Simulation summary

transition-state theory on HSE06-D3(BJ)//r²SCAN+rVV10 (no better than guessing on published processes) predicts that the initial uptake of HfCl4 after the inhibitor (dimethylamino)trimethylsilane (100 Pa; a layer with a one-molecule gap in each cell wherever it stays) on Cl-Si(100) (2×1, singly terminated dimer atoms) relative to a-SiO2 at a surface OH coverage of 4.1 nm⁻² (precursor at 10 Pa) (remark: r2SCAN+rVV10 missed its lab check on sticking probabilities; first steps on ideal surfaces, not a film's selectivity; one patch of a glass that a learned potential made; the limits are for a further step that takes 1 s or no time; the slab has a lower form; this approach missed its lab check on selectivity; uptake on Cl-terminated Si is rough; uptake on SiO2 may be too high) has a lower bound for the base-10 logarithm of the ratio of uptake rates on Cl-passivated Si versus SiO2 at 150 °C of -36.3, a lower bound for the base-10 logarithm of the ratio of uptake rates on Cl-passivated Si versus SiO2 at 250 °C of -31.7, an upper bound on log₁₀[r_uptake(Cl-terminated Si)/r_uptake(SiO2)] at T = 150 °C of -26.7 and an upper bound on log₁₀[r_uptake(Cl-terminated Si)/r_uptake(SiO2)] at T = 250 °C of -21.7.